First-principles data

With ωB97M(2)//PBE0-D3(BJ), we obtain for the gas-phase reaction Mo(OEt)4 → Mo(OEt)3 + OEt (remark: not checked against measurements) a bond strength as the dissociation enthalpy at T = 298 K of 324.7 kJ/mol. With harmonic transition-state theory on optB88-vdW//rev-vdW-DF2, we obtain for the CHCHO* + O* → CHCO* + OH* step on the (111) surface of Mo (remark: the same calculation in rev-vdW-DF2 missed its lab check on barriers) a log₁₀(k1/s⁻¹), forward step, per site with θ = 1 for each adsorbed reactant, T = 200 °C of -3.1, a log₁₀(k1/s⁻¹), forward step, per site with θ = 1 for each adsorbed reactant, T = 300 °C of -0.4, a log₁₀(k1/s⁻¹), forward step, per site with θ = 1 for each adsorbed reactant, T = 400 °C of 1.6 and a log10 of the reverse rate constant in s⁻¹ at 300 °C, per site at unit coverages of 2.1. With PBEsol on HSE06 geometries, we obtain for an As substitutional on N in aluminium nitride (charge +1, spin 1/2, about C3v symmetry, nucleus: N with 4 Al at 1.88 to 1.91 Å, 3.19 Å from the atom with the most spin, mean of 3 alike) an isotropic part of the nitrogen-14 hyperfine tensor of 3.74 MHz, a ¹⁴N anisotropic hyperfine constant b (A∥ = a + 2b) of 2.42 MHz, a CQ(¹⁴N) of 0.25 MHz and a site spin magnetisation (Voronoi-cell integration) of 0.047 electrons. Calculations on the reaction O-[C3H9Si]* + HfCl4 → O-HfCl3* + [C3H9Si]Cl at a full inhibitor layer of (dimethylamino)trimethylsilane (bound by SiMe3(NMe2) + H* → SiC3H9* + C2H7N; 3.9 per nm²) on amorphous Ta₂O₅ with 4.7 OH/nm² (lateral cell area: 1.27 nm²) with HSE06-D3(BJ)//r2SCAN+rVV10 (remark: not checked against measurements; a higher saddle may lie on the way; one patch of a glass that a learned potential made; the slab has a lower form) yield an apparent barrier (transition state vs. separated reactants) of 1.92 eV and a surface reaction barrier starting from the adsorbed state of 2.49 eV. Calculations on the reaction MoCl5* → MoCl4* + Cl* on Si-terminated Mo3Si(110) precovered with 5.2 I per nm² (1.35 nm² cell) with rev-vdW-DF2 (remark: this method missed its lab check on clean surfaces' barriers; an adsorbed state may be short-lived) yield an activation energy from the adsorbed reactant of 0.42 eV. Calculations on an O atom (bonded to 1 In and 2 Ga; 2.80 Å from the defect) at an O vacancy (charge +2; the missing O was bonded to 1 In, 2 Ga and 1 Zn; nearest metals Ga at 2.3 Å, In at 2.4 Å, Ga at 2.5 Å, Ga at 2.8 Å and Zn at 2.9 Å) in amorphous InGaZnO4 with LAK on r2SCAN geometries (remark: such values missed their lab check; a learned potential made the glass) yield a ¹⁷O NMR quadrupolar coupling parameter C_Q of 5.42 MHz. Calculations on a pair made of the O vacancy and the Si vacancy in α-quartz silicon(IV) oxide (charge +1, spin 1/2, about C1 symmetry, nucleus: Si with 4 O at 1.57 to 1.90 Å, 1.9 Å from the atom with the most spin) with hybrid DFT (HSE06) (remark: this charge is never the stable one; the isotropic part lacks core polarization) yield an isotropic ²⁹Si hyperfine parameter A_iso of 10.9 MHz and a ²⁹Si anisotropic hyperfine parameter b (with A∥ = a + 2b) of -1.04 MHz. Calculations on the gas-phase abstraction Ni(tmeda)Cl2 + SiH3 → Ni(tmeda)Cl + SiH3Cl (tmeda: tetramethylethylenediamine) with r2SCAN-D4//ωB97X-D3(BJ) (remark: the same calculation in ωB97M-V missed its lab check on transition metals' reaction enthalpies) yield a ΔH_rxn at 298 K of -78.6 kJ/mol. With DFT (r2SCAN), we obtain for a pair made of the O vacancy and the H interstitial in beta-gallium sesquioxide (#12) (oxygen site having 4 gallium neighbours, mean distance 2.01 Å, excess of spin-up over spin-down worth 0 μB at charge +3 and 1 μB at charge +2, charge +2 relaxed to a metastable form) (remark: one charge is never the lowest (negative U); the pair isn't bound at some charges; the host also self-traps holes; from an extrapolated curve; such barriers missed their lab check, and real ones can be far lower) a Marcus hole-capture barrier, q = +2 of 1.00 eV. Calculations on an O atom (bonded to 4 In; 3.76 Å from the defect) at interstitial H (charge -1; as a hydroxyl; nearest metals In at 2.6 Å, In at 2.6 Å, Zn at 2.7 Å, In at 2.8 Å and In at 2.8 Å) in In-Ga-Zn oxide (amorphous, 4:1:1 metal atomic ratio) with LAK on r2SCAN geometries (remark: such values missed their lab check; a learned potential made the glass; metals trap two of the electrons, and in HSE06 such forms are almost never as stable as charge +1; the sign means little, as η is near 1) yield a ¹⁷O NMR quadrupolar coupling parameter C_Q of 1.23 MHz. With optB88-vdW//rev-vdW-DF2, we obtain for cyclo-CCH(O)CHCHCH adsorbed on Rh(211) (remark: the same calculation in rev-vdW-DF2 missed its lab check) a formation energy w.r.t. H₂O(g) + CH₄(g) + H₂(g) of 5.13 eV. Calculations on an In dangling bond (backed by two As and one O) with Si in place of the In near the interface of HfO2 on In-terminated InAs(001) (0.2 Å below interface 1 on the InAs side, top HfO₂/cation-terminated InAs(001) interface) with HISS (remark: one site in one model; shallow levels aren't counted) yield a defect charge q stable over the whole InAs bandgap of 1 e. With PBE0-D3(BJ)//ωB97X-D3(BJ), we obtain for the gas-phase dissociative ionization e⁻ + InCl3(NMe3) → InCl2(NMe3)⁺ + Cl + 2 e⁻ (remark: not checked against measurements) a thermochemical onset at 0 K of 10.72 eV. Calculations on a silicon vacancy close to the Si(110)/SiO₂ interface (d = 4.7 Å into Si from interface 1, 4 bonded Si neighbours) with TASK (remark: one site in one model; one charge is only metastable; a nearby site is lower; a lower state of another sort isn't counted; the same calculation in HSE06 missed its lab check) yield an E(+2/+1) − EV, with EV of Si of -0.52 eV and an E(+1/0) − EV, with EV of Si of -0.33 eV. With hybrid DFT (HSE06), we obtain for the In vacancy in CuAu-type InGaAs₂ (ordered alloy, ground-state structure in each charge state) (remark: not checked against measurements) an acceptor ionization energy (-/0) of 0.09 eV, a pressure coefficient of ε(0/-1) − EV of -58 meV/GPa and a pressure coefficient of EC − ε(0/-1) of 162 meV/GPa. With hybrid DFT (HSE06), we obtain for an Y substitutional on Ga in gallium monoarsenide a d_min(Y–As), q = 0 of 2.67 Å and an off-centre displacement of the Y atom at charge 0 of 0.26 Å. Calculations on the initial uptake of MoOCl4 after the inhibitor butanethiol (100 Pa; a layer with a one-molecule gap in each cell wherever it stays) on clean TiN(100) vs. a-SiO₂ with 4.1 OH/nm² (under 10 Pa of precursor) with transition-state theory on r2SCAN+rVV10 (no better than guessing on published processes) (remark: this method missed its lab check on sticking probabilities; first steps on ideal surfaces, not a film's selectivity; one patch of a glass that a learned potential made; the limits are for a further step that takes 1 s or no time; the slab has a lower form; this approach missed its lab check on selectivity; uptake on TiN(100) is rough) yield a lower limit of the base-10 logarithm of the rate of uptake on TiN(100) relative to that on SiO₂ at 400 °C of -1.9, a lower limit of the base-10 logarithm of the rate of uptake on TiN(100) relative to that on SiO₂ at 550 °C of -4.0, a log10(r_TiN(100)/r_SiO₂) upper bound (400 °C) of 1.8 and a log10(r_TiN(100)/r_SiO₂) upper bound (550 °C) of 2.2. With r2SCAN with semicore states, we obtain for a Zn atom (bonded to 5 O at 2.01 to 2.16 Å) (the lower in coupling of 2 such) in amorphous In-Ga-Zn oxide (In:Ga:Zn = 1:3:6) (defect-free, quenched sample 4) (remark: such values missed their lab check; a learned potential made the glass) a nuclear quadrupole coupling constant C_Q of ⁶⁷Zn of 14.3 MHz. Calculations on the gas-phase protolysis Ir(acac)(CO)2 + N2H4 → Ir(NH2NH)(CO)2 + Hacac (Hacac: acetylacetone (enol), acac: acetylacetonate) with PBE0-D3(BJ)//ωB97X-D3(BJ) (remark: the same calculation in ωB97M-V missed its lab check on transition metals' reaction enthalpies) yield a ΔH_rxn at 298 K of 68.0 kJ/mol. Calculations on gaseous LaMeCl2 with PBE0-D3(BJ) yield a La-C bond length (central atom to ligand) of 2.421 Å, a La-Cl bond length (central atom to ligand) of 2.588 Å, an IAO atomic charge at the La centre of 1.22 e and a central-atom La charge from Bader charge analysis of 2.03 e. Calculations on lone Ir atom on a substrate-free pristine 1H-WS₂ single layer (adsorption geometry, 81-atom sheet under periodic boundary conditions) with HSE06+rVV10 on r2SCAN+rVV10 geometries yield a highest occupied level relative to vacuum on the atom side of -5.56 eV and a LUMO energy relative to the vacuum level on the atom's side of -4.56 eV. Calculations on the gas-phase oxidative addition Ru(C2H5)Cp(CO) + H2O → RuH(C2H5)Cp(OH)(CO) with ωB97M-V//ωB97X-D3(BJ) (remark: this method missed its lab check on transition metals' reaction enthalpies; a species has a lower, rearranged form) yield a ΔH_rxn at 298 K of 70.9 kJ/mol, a ΔG_rxn (100 °C, 1 bar) of 126.4 kJ/mol, a ΔG_rxn (200 °C, 1 bar) of 141.4 kJ/mol, a ΔG_rxn (300 °C, 1 bar) of 156.2 kJ/mol and a ΔG_rxn (400 °C, 1 bar) of 170.9 kJ/mol. Calculations on the reaction O-H* + MoF6 → O-MoF5* + HF on model native oxide of Cu: Cu₂O(100), bridging OH coverage 5.6 per nm² (1.43 nm² slab cell, gas phase at 10 Pa) with transition-state theory on optB88-vdW//r2SCAN+rVV10 (remark: r2SCAN+rVV10 missed its lab check on sticking probabilities; a spin crossing wasn't calculated; a structure isn't fully relaxed; an electron probably moves on adsorption; the adsorbed molecule is an ion) yield a log10 of the net turnover frequency in s⁻¹ at 150 °C, neglecting competing reactions of 4.0, a log10 of the net turnover frequency in s⁻¹ at 250 °C, neglecting competing reactions of 4.2, a log10 of the net turnover frequency in s⁻¹ at 350 °C, neglecting competing reactions of 4.2 and a log10 of the net turnover frequency in s⁻¹ at 450 °C, neglecting competing reactions of 4.1. Calculations on dissociative electron ionisation of an isolated FeH(CO)₄ molecule giving neutral Fe(CO)₄, H⁺ and 2 outgoing electrons with r2SCAN-D4//ωB97X-D3(BJ) (remark: not checked against measurements; a ground state's spin is unsure) yield a thermochemical onset at 0 K of 16.20 eV.